Cu₃GaTi₂ (space group Cmmm) by optB88-vdW (remark: doubtful: it includes the strain energy of another functional's geometry) → formation energy -0.1 eV per atom
PbS₂Zn (space group I4̄2d) by DFT (r2SCAN) → formation energy -0.7 eV per atom
AsS₂ (space group P3̄m1) by DFT-LDA → formation energy -0.1 eV per atom
AuMn₂S₄Sn (space group I4̄2m) by vdW-DF-C09 (remark: doubtful: it includes the strain energy of another functional's geometry) → formation energy -0.4 eV per atom
NbZrB2 (space group Amm2) by SCAN (remark: doubtful: it includes the strain energy of another functional's geometry) → formation energy -0.7 eV per atom
Ta2TiSi3C6 (space group P3m1) by DFT (r2SCAN) → formation energy -0.1 eV per atom
GaIn₃Se₃Te (space group Pm), ordered Pm structure with 33% unlike-atom pairs by r2SCAN+D3(BJ) (remark: doubtful: it includes the strain energy of another functional's geometry) → formation energy -0.6 eV per atom
C₅CrHfTi₃ (space group R3m) by PET-OMat-S (machine-learned potential) → formation energy -0.7 eV per atom
CoMo (space group R3̄m) by rSCAN (remark: not the ground state) → formation energy 0.3 eV per atom
Cu₄S₃ (space group I4₁/amd) by DFT (PBEsol) → formation energy -0.1 eV per atom
IrNbSi (space group F4̄3m) by hybrid DFT (HSE06) → formation energy -0.9 eV per atom
O₆TaVZn (space group Cm) by MS2 (remark: doubtful: it includes the strain energy of another functional's geometry) → formation energy -2.2 eV per atom
C₁₂H₄I₄Se₂S₄ (space group P1̄) by r2SCAN+D3(BJ)-ATM → formation energy 0.2 eV per atom
ordered Hg₀.₆Zn₀.₄S (space group I4̄m2) by LAK → formation energy -0.5 eV per atom
Mo₃N₆TiV₂ (space group P3m1) by DFT (PBEsol) → formation energy -1.0 eV per atom
RbGaAsH (space group P63mc) by DFT (PBEsol) → formation energy -0.4 eV per atom